{"formula": "LiV5O8", "sg": "R-3m, No. 166", "xc": "DFT-r2SCAN", "volume [Å³/atom]": 10.3}
{"formula": "Sm3Ir2Si2", "sg": "Cmcm", "xc": "DFT-r2SCAN", "density [g/cm³]": 10.16, "energy above competing phases [meV/atom]": -35, "states at Fermi level [per eV per atom]": 0.43}
{"formula": "TiNi6Ge", "sg": "P4/mmm, No. 123", "xc": "DFT-r2SCAN", "computed band gap [eV]": 0.00}
{"formula": "BaVS3", "sg": "P4/mmm", "xc": "DFT-r2SCAN", "largest atomic moment [μB]": 1.06, "magnetisation [T]": 0.00, "size of the spin polarisation at Fermi level [%]": 0.0, "lead of parallel spins over the best other order [meV per magnetic atom]": -15}